At the DFT (r2SCAN) level, Ga₆SbBi₅ (space group Pmm2) (+1.6% [100] uniaxial strain) shows a distance from Bi to its farthest first-shell neighbor of 2.757 Å and a mean transverse normal strain of -0.424 %.
At the DFT-PBE level, CaBiI (space group Fmmm) (at 4 GPa) shows a distance from Bi to its farthest first-shell neighbor of 3.103 Å and a ΔV/V0 of -11.17 %.
According to DFT-PBEsol, Li₃Al₂Bi₂ (space group C2/m) ((100) plane strained biaxially by -2.4%) has a distance from Bi to its farthest first-shell neighbor of 2.956 Å and a strain perpendicular to the (100) plane of 2.114 %.
At the DFT-PBEsol level, BiSbO₄ (space group Cmmm) ((001) plane strained biaxially by +0.8%) shows a distance from Bi to its farthest first-shell neighbor of 2.410 Å and a strain perpendicular to the (001) plane of -0.573 %.
At the PBE+D3(BJ) level, Bi2Se3 (space group Pnma) (+2% biaxial strain in the (100) plane) shows a distance from Bi to its farthest first-shell neighbor of 3.439 Å and a strain perpendicular to the (100) plane of -1.760 %.
At the DFT-PBEsol level, Sr₂BiTaO₆ (space group Amm2) shows a distance from Bi to its farthest first-shell neighbor of 2.346 Å.
At the DFT-PBE level, Bi₃V₃N₈ (space group Pm) (+2.4% [100] uniaxial strain) shows a distance from Bi to its farthest first-shell neighbor of 2.357 Å and a mean transverse normal strain of -0.434 %.
At the DFT-PBE level, Ba2BiSbS6 (space group C2/m) (+4.5% uniaxial strain along [100]) shows a distance from Bi to its farthest first-shell neighbor of 2.831 Å and a mean transverse normal strain of -1.573 %.
At the DFT-PBE level, Li₂BiSbS₄ (space group Pmma) (at a pressure of 1.5 GPa) shows a distance from Bi to its farthest first-shell neighbor of 2.838 Å and a ΔV/V0 of -2.376 %.